First-principles data

A V_Mg^× center (next to 4 Ga and 8 Mg) in intermetallic Mg5In2Ga (C2/m) (periodic cell with 32 atoms) was studied in DFT-LDA, where its electronic density of states near the Fermi level (within about 0.4 eV) equals 0.373 states/eV per atom.
A neutral Al vacancy (site 4 of 4) in LaSc3Al8 (Cm) (36-atom cell) was studied in HSE, where its electronic density of states near the Fermi level (within about 0.4 eV) equals 0.485 states/eV per atom.
Within GGA-PBEsol, Ba3 Hg1 Mg3 N3 Sr3 Zn2 (Pmmm) is found to have an electronic density of states near the Fermi level (within about 0.4 eV) of 0.636 states/eV per atom, a VRH shear modulus G of 25.11 GPa, a VRH Young's modulus of 62.96 GPa, a largest normal-mode wavenumber at the simulation cell's Brillouin-zone center of 573.7 1/cm, an alloy formation enthalpy from the Pmmm parent compounds BaSrMgZnN and BaSrMgHgN of -1.443 meV atom⁻¹ and a ν_VRH of 0.254.
the calcium magnesium palladium antimonide Ca2MgPd4Sb3 (P-4m2) was studied in r²SCAN, where its electronic density of states near the Fermi level (within about 0.4 eV) equals 0.444 states/eV per atom.
Within r²SCAN, a Nb_Co center in cubic Laves phase TaCo2 (1 of 16 replaced) is found to have an electronic density of states near the Fermi level (within about 0.4 eV) of 1.031 states/eV per atom, a near-EF spin polarization of -1.91 %, a total spin magnetic moment of the cell of 23.9 Bohr magnetons and a largest local magnetic moment (spin contribution) of 1.561 Bohr magnetons.
Within HSE, a Mg_In center in intermetallic ZrZnInAl (Pmmm) (1 of 8 replaced) is found to have an electronic density of states near the Fermi level (within about 0.4 eV) of 0.230 states/eV per atom.
Within WC, a V_Se^× center (site 1 of 2) in manganese monoselenide (R-3m) (periodic cell with 24 atoms) (remark: not the ground state) is found to have an electronic density of states near the Fermi level (within about 0.4 eV) of 0.778 states/eV per atom, a near-EF spin polarization of -5.39 %, a total spin magnetic moment of the cell of 46.15 Bohr magnetons and a largest local magnetic moment (spin contribution) of 4.104 Bohr magnetons.
Sb substituting for Bi in Pd9CuBi2 (P4/mmm) (1 in 4) was studied in HSE, where its electronic density of states near the Fermi level (within about 0.4 eV) equals 0.429 states/eV per atom.
Within rev-vdW-DF2, a W_Se^× center (site 3 of 4) in niobium tungsten molybdenum selenide Nb2WMoSe8 (P-6m2) (periodic cell with 36 atoms) is found to have an electronic density of states near the Fermi level (within about 0.4 eV) of 0.342 states/eV per atom.
Within HSE, the palladium boride Pd3B (Pnma) is found to have an electronic density of states near the Fermi level (within about 0.4 eV) of 0.273 states/eV per atom.
A Se_O center (next to 4 La) in lanthanum niobium oxide La6NbO12 (R-3) (dopant: Se, 8.33%) was studied in optB88-vdW, where its electronic density of states near the Fermi level (within about 0.4 eV) equals 0.217 states/eV per atom.
Within r²SCAN, C2 Si1 Ti3 (P63/mmc) is found to have an electronic density of states near the Fermi level (within about 0.4 eV) of 0.296 states/eV per atom.
Within HSE, an Al_Nb^× center (site 2 of 2) in intermetallic Ti3Nb2Ru6Al (Pmm2) (periodic cell with 24 atoms) is found to have an electronic density of states near the Fermi level (within about 0.4 eV) of 0.138 states/eV per atom.
A Cd_Pd center in intermetallic Hf2PdCu2 (P4/mbm) (1 of 6 replaced) was studied in HSE, where its electronic density of states near the Fermi level (within about 0.4 eV) equals 0.594 states/eV per atom.
Within vdW-DF2, a Ge_Al center in Ti5Al2C3 MAX phase (1 of 8 replaced) is found to have an electronic density of states near the Fermi level (within about 0.4 eV) of 0.359 states/eV per atom.
Within HISS, a N_C center (next to 2 Hf, 3 Ta and 1 V) in hafnium tantalum vanadium carbide HfTa4VC4 (P2/m) (1 of 16 replaced) is found to have an electronic density of states near the Fermi level (within about 0.4 eV) of 0.259 states/eV per atom.
Li substituting for Al in Pt3Al (I4/mcm) (1 in 8) was studied in OFR2 (remark: doubtful: the cell's symmetry or starting geometry may have kept it from a lower structure), where its electronic density of states near the Fermi level (within about 0.4 eV) equals 0.630 states/eV per atom.
Within HSE, an Y_Ta center in bcc elemental tantalum (dopant: Y, 1.85%) is found to have an electronic density of states near the Fermi level (within about 0.4 eV) of 1.087 states/eV per atom.
Within HISS, a Ge_i^× center in strontium copper germanide SrCuGe (P4/nmm) (periodic cell with 24 atoms) is found to have an electronic density of states near the Fermi level (within about 0.4 eV) of 0.304 states/eV per atom.
A Ga_i^× center in intermetallic YPdGa2Al4 (P4/mmm) (periodic cell with 32 atoms) was studied in GGA-PBEsol, where its electronic density of states near the Fermi level (within about 0.4 eV) equals 0.269 states/eV per atom.
Within mBEEF, a V_Si^× center (site 4 of 4) in niobium iridium palladium silicide Nb4IrPd3Si4 (Pm) (periodic cell with 24 atoms) is found to have an electronic density of states near the Fermi level (within about 0.4 eV) of 0.504 states/eV per atom.
Fe substituting for Ni in Sc4IrNi2Cu (R-3m) (12.5% Fe) was studied in HSE, where its electronic density of states near the Fermi level (within about 0.4 eV) equals 0.440 states/eV per atom.
Within HISS, a V_O^× center (site 2 of 4) in copper zinc oxide Cu2ZnO4 (R3m) (periodic cell with 28 atoms) is found to have an electronic density of states near the Fermi level (within about 0.4 eV) of 0.240 states/eV per atom.
Within r²SCAN, a Re_Si center (site 2 of 2) in dipalladium silicide (P-62m) (dopant: Re, 16.7%) is found to have an electronic density of states near the Fermi level (within about 0.4 eV) of 0.379 states/eV per atom.
Within r²SCAN, a Ge_Sn center in intermetallic Pd6SnBi2 (Cm) (1 of 4 replaced) is found to have an electronic density of states near the Fermi level (within about 0.4 eV) of 0.367 states/eV per atom.
Within GGA-PBEsol, a Si_In center (site 3 of 3) in intermetallic Pt3In2 (P63/mmc) (1 of 16 replaced) is found to have an electronic density of states near the Fermi level (within about 0.4 eV) of 0.222 states/eV per atom.
A V_U^× center in uranium oxide selenide (P4/nmm) (periodic cell with 24 atoms) was studied in GGA-PBEsol (remark: doubtful), where its electronic density of states near the Fermi level (within about 0.4 eV) equals 1.473 states/eV per atom and its near-EF spin polarization equals 87.91 %.
Within GGA-PBEsol, a Ta_Nb^× center in C2 N2 Nb1 Ta3 (P-6m2) (periodic cell with 32 atoms) is found to have an electronic density of states near the Fermi level (within about 0.4 eV) of 0.496 states/eV per atom.
A Ge_Ir center (site 1 of 2) in intermetallic TaIr (Pmma) (1 of 12 replaced) was studied in r2SCAN+D3(BJ)-ATM, where its electronic density of states near the Fermi level (within about 0.4 eV) equals 0.685 states/eV per atom.
Within r²SCAN, a Li_Ga center in intermetallic SrMgZnGa2 (I-4m2) (1 of 10 replaced) is found to have an electronic density of states near the Fermi level (within about 0.4 eV) of 0.431 states/eV per atom.
A neutral As vacancy (6-fold site) in ScRh6As4 (P-6m2) (33-atom cell) was studied in HSE (remark: doubtful: the average over energy may be far from the value at the Fermi level itself, and can even change the other way), where its electronic density of states near the Fermi level (within about 0.4 eV) equals 0.352 states/eV per atom.
Within r²SCAN, Mo substituting for W (next to 8 Nb) in TaNb3W4 (Pmmm) (12.5% Mo) is found to have an electronic density of states near the Fermi level (within about 0.4 eV) of 0.693 states/eV per atom.